r2SCAN predicts that tetragonal Rb2BaIrO4 (space group P-4m2, No. 115) has a magnetization M of 0.00 μB per atom.